First-principles data

gas-phase reaction ZrCl3(NHEt) → ZrCl3 + NHEt / CCSD(T)//PBE0-D3(BJ) (remark: not checked against measurements) / reaction enthalpy for bond cleavage at 298 K 400.2 kJ mol⁻¹
phenol adsorbed on bare NiAl(110), molecular adsorption, coverage 1.08 nm⁻² / vdW-DF2 (remark: the same calculation in r2SCAN+rVV10 missed its lab check) / adsorption energy (negative if bound) -0.51 eV
hydroxylated (-111) surface of monoclinic ZrO2 with 4.5 bridging OH groups per nm², surface Zr atom (bonded to 6 O, and to O of the adsorbate; 1.8 Å below the adsorbate-free surface's top heavy atom) beside intact adsorbed MoO2Cl2, 0.75 nm⁻² coverage / r2SCAN ΔSCF on r2SCAN+rVV10 geometries (remark: its lab check passed, but had no case like this; its calibration, in a metal, may not carry over; a bond of the surface opens; less sure for a transition metal in a compound) / Zr 3d5/2 core-electron binding energy (CEBE) from the adsorbate-free substrate's vacuum level on a scale anchored to one measured line 186.22 eV
Al(111) slab, initially bare, with H surface coverage of 4.8 atoms per square nanometre, reaction H(g) → H(surface), periodic surface cell, 0.83 nm² in area / RPBE//r2SCAN+rVV10 (remark: r2SCAN+rVV10 missed its lab check; a rebuilt layer, which a real surface needn't reach) / avg. reaction energy, zero to current coverage -2.02 eV
WO(OH)Cl2 on Si-terminated tetragonal WSi2(112) / rev-vdW-DF2 (remark: the surface itself rearranges) / shortest interfacial W–Si bond, adsorbate W to surface Si 2.51 Å / shortest adsorbate-surface W-W bond length 3.11 Å / shortest interfacial Cl–Si bond, adsorbate Cl to surface Si 2.20 Å / shortest interfacial O–Si bond, adsorbate O to surface Si 1.71 Å / shortest interfacial O–W bond, adsorbate O to surface W 2.11 Å / r_max(W–Cl), adsorbate-internal bonds 2.68 Å
CH2 on Se's site in free-standing monolayer 2H-WSe2 / HSE06 hybrid DFT / most stable charge state for EF at midgap 0.00 e / single stable charge state 0.00 e
clean surface of amorphous HfO2, etch step *OH + *OH → *O + H2O(g) (H2O forming from OH and a neighbouring OH; once the site has reacted with 2 HF), periodic surface cell, 1.19 nm² in area / RPBE//r2SCAN+rVV10 (remark: not checked against measurements; one patch of a glass that a learned potential made; the initial surface may have a lower form) / activation energy 1.58 eV / barrier for the reverse step, starting from the adsorbed products 0.74 eV
a free-standing (001) film of 12 cation layers cut from tetragonal (P42/nmc) Hf0.5Zr0.5O2, indexed on a 3.6 × 3.6 × 5.2 Å cell, Hf and Zr in alternate planes, bare / r2SCAN+rVV10 (remark: not checked against measurements) / mean bond length in cation plane 1 from each surface, averaged over both sides 2.050 Å / mean bond length in cation plane 2 from each surface, averaged over both sides 2.113 Å / mean bond length in cation plane 3 from each surface, averaged over both sides 2.137 Å / mean bond length in cation plane 4 from each surface, averaged over both sides 2.145 Å / mean bond length in cation plane 5 from each surface, averaged over both sides 2.148 Å / mean bond length in cation plane 6 from each surface, averaged over both sides 2.149 Å